First-principles data

a Si dangling bond (backed by three Si) with B in place of the Si near the interface of Al2O3 on Si(001) (0.9 Å into the Si from interface 1, the upper (001) face of Si against Al2O3) was studied in HSE06 (remark: one site in one model; this method missed its lab check), where its isotropic part of the 11B hyperfine tensor at the atom with the largest spin, charge state -1 equals 40.0 MHz.